DFT results

IGZO [R3m, #160], Mg interstitial, ordered structure, +2 charge state / HSE06 (partly with r²SCAN force constants) + T-matrix (remark: not checked against measurements; the defect's scattering is probably a little low; a charged defect's resonance can depend on the cell's size; the real, disordered material conducts heat much less well) / minimum resonant phonon-scattering frequency, sharp or broad, from the phase shifts δ(ω) 2.6 THz
In₂O₃(111) (bixbyite, fluorinated, bridging F at 3.4 nm⁻²), reacted HCl (split into Cl (on In) and H (on O)), θ = 0.56 nm⁻² / r²SCAN on r²SCAN+rVV10 geometries (remark: other products may be lower) / adsorption-induced vacuum level shift ΔE_vac (relative to the surface without adsorbate) -0.03 eV